Simulation summary

Ba2YPtO6 (space group Fm-3m, no. 225)
functional: DFT-r2SCAN
shear modulus μ: 77.4 GPa
tensile modulus: 198 GPa
Poisson's ratio: 0.28
volumetric mass density: 7.43 g/cm³
bulk modulus: 148 GPa
universal anisotropic index: 0.36

BaAu6Ge4 (space group P1, no. 1)
functional: DFT-r2SCAN
E_f: -0.18 eV atom⁻¹

ScIrSb (space group F-43m, no. 216)
functional: DFT-r2SCAN
ε″ (interband, 0.5 eV): 22
ε″ (interband, 0.75 eV): 14
ε″ (interband, 1 eV): 4.7
ε″ (interband, 1.25 eV): 2.3
ε″ (interband, 1.5 eV): 1.7
ε″ (interband, 2 eV): 2.1

Au2HfTe3 (space group C2/m)
functional: r2SCAN+rVV10
E_f: -0.47 eV atom⁻¹